DFT results

melt-quenched amorphous HfO2–La2O3–SiO2 (69.4 mol% HfO2, 17.6 mol% La2O3, 12.9 mol% SiO2)
functional: r2SCAN
remark: a learned potential made the glass
static dielectric constant: 17.920

melt-quenched amorphous Ta2O5–GeO2–ZnO (37.9 mol% Ta2O5, 55.2 mol% GeO2, 6.9 mol% ZnO)
functional: r2SCAN
remark: a learned potential made the glass
static dielectric constant: 12.069

amorphous Si54H46 at 1.704 g/cm³
functional: r2SCAN
remark: a learned potential made the glass
static dielectric constant: 8.792

melt-quenched amorphous HfO2-ZrO2-Al2O3 (molar ratio 85.4:10.4:4.2)
functional: r2SCAN
remark: a learned potential made the glass
static dielectric constant: 19.180

melt-quenched amorphous Al0.56Si0.44O0.79N0.62
functional: r2SCAN
remark: a learned potential made the glass
static dielectric constant: 8.263

melt-quenched amorphous S53Ge47
functional: r2SCAN
remark: a learned potential made the glass
static dielectric constant: 17.389

melt-quenched amorphous Te57Ge24Se19
functional: r2SCAN
remark: a learned potential made the glass
static dielectric constant: 20.387

melt-quenched amorphous ZrO2-doped HfO2 (7 mol% ZrO2)
functional: r2SCAN
remark: a learned potential made the glass
static dielectric constant: 19.872

amorphous Al78B13Si9 oxynitride with 10% N
functional: r2SCAN
remark: a learned potential made the glass
static dielectric constant: 8.036

melt-quenched amorphous In2O3–SnO2–HfO2 (34.2 mol% In2O3, 44.3 mol% SnO2, 21.5 mol% HfO2)
functional: r2SCAN
remark: a learned potential made the glass
static dielectric constant: 15.582

amorphous Si86Ge14 oxide
functional: r2SCAN
remark: a learned potential made the glass
static dielectric constant: 4.062

melt-quenched amorphous La2O3–HfO2–Al2O3 (37.4 mol% La2O3, 47.3 mol% HfO2, 15.3 mol% Al2O3)
functional: r2SCAN
remark: a learned potential made the glass
static dielectric constant: 20.956

melt-quenched amorphous In2O3–ZnO–WO3 (58.7 mol% In2O3, 31.7 mol% ZnO, 9.5 mol% WO3)
functional: r2SCAN
remark: a learned potential made the glass
static dielectric constant: 17.839

melt-quenched amorphous HfO2–Al2O3–ZrO2–SiO2 (67 mol% HfO2, 11.7 mol% Al2O3, 12.3 mol% ZrO2, 8.9 mol% SiO2)
functional: r2SCAN
remark: a learned potential made the glass
static dielectric constant: 15.197

melt-quenched amorphous ZnO-MgO (molar ratio 73:27)
functional: r2SCAN
remark: a learned potential made the glass
static dielectric constant: 10.893

melt-quenched amorphous Al0.62Hf0.38O1.4N0.19
functional: r2SCAN
remark: a learned potential made the glass
static dielectric constant: 14.357

melt-quenched amorphous BaO–SiO2–Al2O3–MgO (35.6 mol% BaO, 34.5 mol% SiO2, 14.9 mol% Al2O3, 14.9 mol% MgO)
functional: r2SCAN
remark: a learned potential made the glass
static dielectric constant: 9.581

melt-quenched amorphous B2O3–P2O5–ZrO2–Li2O (43.2 mol% B2O3, 17.8 mol% P2O5, 30.5 mol% ZrO2, 8.5 mol% Li2O)
functional: r2SCAN
remark: a learned potential made the glass
static dielectric constant: 6.824

amorphous In16Ge12Te72
functional: r2SCAN
remark: a learned potential made the glass
static dielectric constant: 29.867

amorphous Hf70Si30 oxide
functional: r2SCAN
remark: a learned potential made the glass
static dielectric constant: 13.720

melt-quenched amorphous Al2O3–Nb2O5–MgO–HfO2 (28.8 mol% Al2O3, 22.7 mol% Nb2O5, 27.3 mol% MgO, 21.2 mol% HfO2)
functional: r2SCAN
remark: a learned potential made the glass
static dielectric constant: 13.040

melt-quenched amorphous In2O3–SiO2–WO3–Ga2O3 (36.4 mol% In2O3, 37.8 mol% SiO2, 22.4 mol% WO3, 3.5 mol% Ga2O3)
functional: r2SCAN
remark: a learned potential made the glass
static dielectric constant: 10.970

melt-quenched amorphous Hf0.74La0.26O0.92N0.64
functional: r2SCAN
remark: a learned potential made the glass
static dielectric constant: 23.350

melt-quenched amorphous La2O3–HfO2 (35.1 mol% La2O3, 64.9 mol% HfO2)
functional: r2SCAN
remark: a learned potential made the glass
static dielectric constant: 21.357